DFT results

| Compound | Case | Theory | Remark | Solution energy (taking up bixbyite Dy2O3 and giving off monoclinic HfO2) [eV per Dy] |
|---|---|---|---|---|
| freestanding (101)-oriented tetragonal HfO₂ (P42/nmc) thin film with a thickness of 6 cation layers | indexed on a 3.6 × 3.6 × 5.2 Å cell, bare, doped with 2 Dy for Hf and 1 O vacancy per 45 Å² cell, dopants in the second cation layer | one-shot HSE06 on r2SCAN+rVV10 orbitals and geometries | not checked against measurements; the doped film is only metastable | -0.751 |